## single oxygen vacancy with an added NH unit near the amorphous Al2O3/amorphous In3GaZn2O8 heterointerface, 0.4 Å into the amorphous In3GaZn2O8 from interface 1
TASK results
remark: one site in one model; the glass itself may hold the carrier; includes a wider rearrangement of the stack; the same calculation in HSE06 missed its lab check
transition level above valence band of amorphous In3GaZn2O8 (+3/0): 0.46 eV

## amorphous InZnO_x (In/Zn = 2/1), O atom (neighbours Zn at 2.01 Å (which has 4 O), In at 2.17 Å (6 O), In at 2.18 Å (5 O), In at 2.32 Å (6 O); 2.54 Å from the defect) at interstitial H (charge 0; as H on metal; nearest metals Zn at 1.7 Å, In at 2.3 Å, Zn at 2.4 Å, Zn at 2.6 Å and In at 3.2 Å)
HSE06 on r2SCAN geometries results
remark: a learned potential made the glass; the structure isn't a minimum in HSE06; this form is never the stable one in HSE06
net s spin on the atom (in its PAW sphere): 0.004 electrons
net p spin on the atom (in its PAW sphere): 0.120 electrons

## cubic IrAl (#221), (111) slab, outer planes as cut: Ir/Al/Ir/Al at depths of 0.0/0.9/1.7/2.6 Å
optB88-vdW//rev-vdW-DF2 results
remark: not checked against measurements
work function: 5.09 eV

## bare Ru(0001), N atom (bonded to 2 C and Si, and to Ru of the surface; one of 3 alike) of intact adsorbed SiH(NMe2)3, coverage 0.99 per nm²
PBEsol ΔSCF on r2SCAN+rVV10 geometries results
remark: its lab check passed, but had no case like this; at best metastable, as a reacted form is lower
core-level N 1s binding energy (from the Fermi level, calibrated to one measured line): 399.77 eV

## Cp adsorbed on Al/Ni-terminated NiAl(110) precovered with 12.2 Al per nm², 1.64 nm² cell
rev-vdW-DF2 results
remark: this method missed its lab check on clean surfaces; the clean surface's cell may differ in width
change in adsorption energy from the clean surface (positive if weaker): -0.35 eV

## baddeleyite (ZrO2), O_{i}-O_{i} associate, in its lowest form at each charge
DD-r2SCAN results
remark: not checked against measurements
transition level above valence band (+2/+1): 1.46 eV
pressure coefficient of the transition level's height above the valence band (+2/+1): 8 meV/GPa
pressure coefficient of the transition level's depth below the conduction band (+2/+1): -6 meV/GPa

## Cl at the Cu(111)/TiN(111) coincidence interface with Ti-terminated TiN, one solute atom per 0.66 nm², matched at 4:3 surface cells, rotated by 30°, TiN strained by -2.4% and -2.4%
DFT-PBEsol results
remark: the same calculation in r2SCAN missed its lab check; an idealized interface, with no sites tried inside the TiN; the conductor would break within itself first
Rice-Wang change in the work of separation per solute atom (negative if embrittling) (solute on the TiN fracture surface): -4.29 eV

## MoSi2 (I4/mmm), C11b structure, in tension along [110], other stresses relaxed
RPBE results
remark: not checked against measurements; in r2SCAN an instability sets in before the peak
engineering tensile strain at the peak stress: 22.5 %

## single Mg atom on freestanding graphene with a V3 defect, where it lands
r2SCAN+rVV10 results
Bader charge of Mg: 1.66 e
Hirshfeld moment of Mg: 0.00 μB
net spin moment: 0 μB
shortest Mg-C distance: 2.03 Å

## a stack of amorphous Al2O3 between Mo(110) electrodes with 6.2 more O per nm²
DFT-PBEsol results
remark: one small model of the interface
number of Bader electrons gained by the electrode per interface area: -7.19 per nm²

## the product complex of the gas-phase protolysis Cu(Me-amd) + HCl → CuCl + HMe-amd, singlet; HMe-amd: N,N'-dimethylacetamidine, Me-amd: N,N'-dimethylacetamidinate
PBE0-D3(BJ)//ωB97X-D3(BJ) results
remark: not checked against measurements
enthalpy at 298 K relative to the separated reactants: -276.5 kJ/mol

## gaseous CHF2O, name: difluoromethoxy radical
PBE0-D3(BJ)//ωB97X-D3(BJ) results
remark: this method's mean absolute error is over its lab check's limit
adiabatic electron affinity: 3.54 eV

## dissociation of gaseous ZrF4(PH3)⁻ into ZrF4⁻ and PH3
ωB97M-V//ωB97X-D3(BJ) results
remark: not checked against measurements
dissociation energy at 0 K: 0.08 eV

## 4H-SiC (#186), Va_{Si}-F_{C} associate, on the hexagonal site of Si and the quasi-cubic site of C, net spin 1 μB at charge -2 and 0 μB at charge -3, in a metastable form at charge -3
DD-r2SCAN results
remark: such values missed their lab check
emission width at 0 K (hole capture at charge -3): 0.37 eV

## the reaction CH3CH(CH3)CH3* → CH3C(CH3)CH3* + H* on Al-terminated RuAl(100)
rev-vdW-DF2 results
remark: not checked against measurements
reaction energy (each species adsorbed separately): 0.14 eV

## amorphous InGaZnO4 of low density (4.75 g/cm³), O atom (bonded to 2 Ga and 1 Zn at 1.85 to 2.00 Å), defect-free, quenched sample 6
r2SCAN with semicore states results
remark: such values missed their lab check; a learned potential made the glass
quadrupole coupling C_Q of ¹⁷O: 4.80 MHz